Computed values

Crystal & System & Method & Remark & Mean phonon-defect scattering rate at 2 THz (force-constant perturbation only) [ns⁻¹] & Mean phonon-defect scattering rate at 3 THz (force-constant perturbation only) [ns⁻¹] & Mean phonon-defect scattering rate at 4 THz (force-constant perturbation only) [ns⁻¹] & Mean phonon-defect scattering rate at 6 THz (force-constant perturbation only) [ns⁻¹] & Mean phonon-defect scattering rate at 8 THz (force-constant perturbation only) [ns⁻¹] & Mean phonon-defect scattering rate at 12 THz (force-constant perturbation only) [ns⁻¹] \\
\hline
4H-carborundum & O$_{\mathrm{i}}$ center, 4H polytype, neutral, 1e20 defects/cm³ & r2SCAN + T-matrix and Boltzmann transport & this method missed its lab check; rough, as an atom is too loosely held to be harmonic; its structure depends on the supercell's size & 0.049 & 0.33 & 1.8 & 110 & 96 & 59 \\